{"formula": "Li2PdSb", "sg": "F-43m", "xc": "r2SCAN", "remark": "metallic, and in good metals electrons carry most of the heat", "electronic thermal conductivity from the Wiedemann–Franz law at 300 K [W/m·K]": 51, "Pugh ratio (K/G)": 2.31, "longitudinal sound velocity [km s⁻¹]": 4.28, "transverse sound velocity [km s⁻¹]": 2.24, "average speed of sound [km s⁻¹]": 2.51, "characteristic Debye temperature Θ [K]": 297, "minimum lattice contribution to the thermal conductivity [W/m·K]": 0.77}
{"formula": "MgSi", "sg": "#63", "xc": "r2SCAN", "remark": "metallic, and in good metals electrons carry most of the heat", "electronic thermal conductivity from the Wiedemann–Franz law at 300 K [W/m·K]": 37, "Pugh ratio (K/G)": 3.56, "longitudinal sound velocity [km s⁻¹]": 6.31, "transverse sound velocity [km s⁻¹]": 2.85, "average speed of sound [km s⁻¹]": 3.22, "characteristic Debye temperature Θ [K]": 362, "minimum lattice contribution to the thermal conductivity [W/m·K]": 0.95}
{"formula": "ZnAuCu2", "sg": "#123", "xc": "r2SCAN", "remark": "metallic, and in good metals electrons carry most of the heat", "electronic thermal conductivity from the Wiedemann–Franz law at 300 K [W/m·K]": 150, "Pugh ratio (K/G)": 3.42, "longitudinal sound velocity [km s⁻¹]": 4.16, "transverse sound velocity [km s⁻¹]": 1.91, "average speed of sound [km s⁻¹]": 2.15, "characteristic Debye temperature Θ [K]": 268, "minimum lattice contribution to the thermal conductivity [W/m·K]": 0.78}
{"formula": "L10 GaMn", "xc": "r2SCAN", "remark": "metallic, and in good metals electrons carry most of the heat", "electronic contribution to the thermal conductivity (WF law, PBEsol, 300 K) [W/m·K]": 37, "Pugh ratio (K/G)": 1.46, "longitudinal sound velocity [km s⁻¹]": 5.12, "transverse sound velocity [km s⁻¹]": 3.06, "average speed of sound [km s⁻¹]": 3.39, "characteristic Debye temperature Θ [K]": 417, "minimum lattice contribution to the thermal conductivity [W/m·K]": 1.1}
{"formula": "LaSrGe4", "sg": "#119", "xc": "r2SCAN", "remark": "metallic, and in good metals electrons carry most of the heat", "electronic thermal conductivity from the Wiedemann–Franz law at 300 K [W/m·K]": 8.7, "Pugh ratio (K/G)": 2.09, "longitudinal sound velocity [km s⁻¹]": 4.10, "transverse sound velocity [km s⁻¹]": 2.22, "average speed of sound [km s⁻¹]": 2.47, "characteristic Debye temperature Θ [K]": 253, "minimum lattice contribution to the thermal conductivity [W/m·K]": 0.56}
{"formula": "CuZrHf", "sg": "#123", "xc": "r2SCAN", "remark": "metallic, and in good metals electrons carry most of the heat", "electronic thermal conductivity from the Wiedemann–Franz law at 300 K [W/m·K]": 21, "Pugh ratio (K/G)": 2.21, "longitudinal sound velocity [km s⁻¹]": 4.45, "transverse sound velocity [km s⁻¹]": 2.37, "average speed of sound [km s⁻¹]": 2.64, "characteristic Debye temperature Θ [K]": 295, "minimum lattice contribution to the thermal conductivity [W/m·K]": 0.72}
{"formula": "MoPr2C2", "sg": "#136", "xc": "r2SCAN", "remark": "metallic, and in good metals electrons carry most of the heat", "electronic thermal conductivity from the Wiedemann–Franz law at 300 K [W/m·K]": 6.5, "Pugh ratio (K/G)": 1.92, "longitudinal sound velocity [km s⁻¹]": 5.34, "transverse sound velocity [km s⁻¹]": 2.96, "average speed of sound [km s⁻¹]": 3.30, "characteristic Debye temperature Θ [K]": 375, "minimum lattice contribution to the thermal conductivity [W/m·K]": 0.91}
{"formula": "GaAuZr", "sg": "#186", "xc": "r2SCAN", "remark": "metallic, and in good metals electrons carry most of the heat", "electronic thermal conductivity from the Wiedemann–Franz law at 300 K [W/m·K]": 14, "Pugh ratio (K/G)": 1.97, "longitudinal sound velocity [km s⁻¹]": 4.54, "transverse sound velocity [km s⁻¹]": 2.50, "average speed of sound [km s⁻¹]": 2.79, "characteristic Debye temperature Θ [K]": 313, "minimum lattice contribution to the thermal conductivity [W/m·K]": 0.76}
{"formula": "HfNb3C4", "sg": "Cmmm", "xc": "r2SCAN", "remark": "metallic, and in good metals electrons carry most of the heat", "electronic contribution to the thermal conductivity (WF law, PBEsol, 300 K) [W/m·K]": 34, "Pugh ratio (K/G)": 1.40, "longitudinal sound velocity [km s⁻¹]": 7.97, "transverse sound velocity [km s⁻¹]": 4.82, "average speed of sound [km s⁻¹]": 5.33, "characteristic Debye temperature Θ [K]": 702, "minimum lattice contribution to the thermal conductivity [W/m·K]": 1.9}
{"formula": "YPt2In", "sg": "P63/mmc", "xc": "r2SCAN", "remark": "metallic, and in good metals electrons carry most of the heat", "electronic thermal conductivity from the Wiedemann–Franz law at 300 K [W/m·K]": 32, "Pugh ratio (K/G)": 3.37, "longitudinal sound velocity [km s⁻¹]": 3.93, "transverse sound velocity [km s⁻¹]": 1.81, "average speed of sound [km s⁻¹]": 2.04, "characteristic Debye temperature Θ [K]": 223, "minimum lattice contribution to the thermal conductivity [W/m·K]": 0.57}
{"formula": "CaLaSn2", "sg": "Amm2", "xc": "r2SCAN", "remark": "metallic, and in good metals electrons carry most of the heat", "electronic thermal conductivity from the Wiedemann–Franz law at 300 K [W/m·K]": 8.3, "Pugh ratio (K/G)": 1.74, "longitudinal sound velocity [km s⁻¹]": 4.04, "transverse sound velocity [km s⁻¹]": 2.31, "average speed of sound [km s⁻¹]": 2.56, "characteristic Debye temperature Θ [K]": 242, "minimum lattice contribution to the thermal conductivity [W/m·K]": 0.49}
{"formula": "Cd3Sc", "sg": "#194", "xc": "r2SCAN", "remark": "metallic, and in good metals electrons carry most of the heat", "electronic thermal conductivity from the Wiedemann–Franz law at 300 K [W/m·K]": 39, "Pugh ratio (K/G)": 2.45, "longitudinal sound velocity [km s⁻¹]": 3.78, "transverse sound velocity [km s⁻¹]": 1.94, "average speed of sound [km s⁻¹]": 2.18, "characteristic Debye temperature Θ [K]": 235, "minimum lattice contribution to the thermal conductivity [W/m·K]": 0.56}